Simulation summary

With optB88-vdW//r²SCAN+rVV10, we obtain for the reaction [C2H3O2]* + RuCpEt(CO)2 → [C2H3O2]Ru(C5H5)Et(CO)* + CO (RuCpEt(CO)2 = dicarbonyl(cyclopentadienyl)(ethyl)ruthenium) at a full inhibitor layer of acetic acid (bound by AcOH + OH* → C2H3O2* + H2O; 3.4 per nm²), less one molecule per cell, on amorphous SiO2 film surface with an areal OH density of 4.1/nm² (supercell area of 1.45 nm²) (remark: not checked against measurements; one patch of a glass that a learned potential made; the slab has a lower form) a reaction energy (from the separated reactants to the adsorbed products) of 0.81 eV and a reaction energy (from the separated reactants to the separated products) of 1.11 eV.
With rev-vdW-DF2//r²SCAN+rVV10, we obtain for the reaction Ru(cymene)(chd·H)* + H2 → RuH(cymene)* + chd·H2 on amorphous HfO2 with 6.7 OH/nm² after O-H* + Ru(cymene)(chd) → O-Ru(cymene)(chd·H)* (supercell area of 1.19 nm²) (remark: not checked against measurements; one patch of a glass that a learned potential made) a reaction energy (from the separated reactants to the adsorbed products) of 1.06 eV, a reaction energy (from the separated reactants to the separated products) of 1.39 eV and a desorption energy of the gaseous product of 0.33 eV.
Calculations on the reaction C8H10N* + H2O → PhNMe2 + OH* at a full inhibitor layer of N,N-dimethylaniline (bound by PhNMe2 → C8H10N* + ½ H2; 2.0 per nm²) on bare W(110) slab (supercell area of 1.48 nm²) with r²SCAN+rVV10 (remark: this method missed its lab check on layers' densities and losses) yield a reaction energy (from the separated reactants to the adsorbed products) of -0.26 eV, a reaction energy (from the separated reactants to the separated products) of 1.77 eV and a desorption energy of the gaseous product of 2.03 eV.
Calculations on the reaction Cl* + Hf(NEtMe)4 → NEtMe* + HfCl(NEtMe)3 (Hf(NEtMe)4 = tetrakis(ethylmethylamido)hafnium) on 2×1-reconstructed Si(100) with both atoms of each dimer terminated by one Cl apiece (supercell area of 1.18 nm²) with r²SCAN+rVV10 (remark: not checked against measurements) yield a reaction energy (from the separated reactants to the separated products) of -0.81 eV and a reaction energy (from the separated reactants to the separated products, with the surface annealed) of -0.93 eV.